Computed values

V2Ni7Si [C2/m] | DFT-PBE | relative surplus of electronic states immediately below the Fermi energy over those immediately above -11 % | min(DOS just below EF, DOS just above EF) 0.62 per eV per atom
ThOs4B4 [P42/n] | DFT-r2SCAN | relative surplus of electronic states immediately below the Fermi energy over those immediately above -4 % | min(DOS just below EF, DOS just above EF) 0.13 per eV per atom